formula & space group & case & method & remark & result \\
\hline
orthorhombic YMnO3 & Pnma & at 300 K & r2SCAN+U & - & phonon thermal conductivity in the a direction inside one 100 nm grain 3.6 W m-1 K-1; κL ∥ b (within one 100 nm grain) 5.2 W m-1 K-1; c-axis κph within one 100 nm crystallite 4.1 W m-1 K-1 \\
LaCu4P3 & P4/nmm & - & r²SCAN & - & theoretical E_gap 0.0 eV \\
SrCa(CO₃)₂ & Pmc2₁, No. 26 & mobile holes (h⁺) & HSE06 + SOC & - & thermoelectric power at 900 K and a carrier density of 1e+18 cm⁻³ 824 uV/K; thermoelectric power at 900 K and a carrier density of 1e+19 cm⁻³ 626 uV/K; thermoelectric power at 900 K and a carrier density of 1e+20 cm⁻³ 427 uV/K; thermoelectric power at 900 K and a carrier density of 1e+21 cm⁻³ 228 uV/K \\
SrZn2O3 & Immm & at 300 K & r²SCAN & - & median heat-carrier MFP 16 nm; median group velocity vg of the heat carriers 3.1 km/s; median relaxation time of heat-carrying phonons 5.0 ps \\
Ca₄BiO(PO₄)₃ & P2₁/m, No. 11 & - & r²SCAN & has imaginary modes; without LO-TO splitting & highest optical phonon frequency at Γ 1145 1/cm \\
Ca₂BN₂F & Pnma, No. 62 & - & r²SCAN & - & hole Fröhlich coupling constant 3.30; hole polaron binding energy 204 meV; hole polaron effective mass 2.7 m₀; effective longitudinal optical phonon frequency 59 meV \\
Ca2YBiO6 & R3 & electrons & HSE06 + SOC & - & (S²σ/τ)_max at T = 300 K 9.9 ×10¹⁰ W/(m K² s); (S²σ/τ)_max at T = 600 K 26 ×10¹⁰ W/(m K² s); (S²σ/τ)_max at T = 900 K 35 ×10¹⁰ W/(m K² s) \\
Cu₃VTe₃Se & R3m, No. 160 & - & r²SCAN & signs depend on the cell's orientation & piezoelectric charge constant (d15) 5.4 pC/N; piezoelectric charge constant (d22) 2.0 pC/N; piezoelectric charge constant (d31) 1.6 pC/N; piezoelectric charge constant (d33) -4.6 pC/N \\